HfZr2TaSi4 (Pmmm) | DFT (PBE) | electronic density of states near the Fermi level (within about 0.2 eV) 0.493 states/eV per atom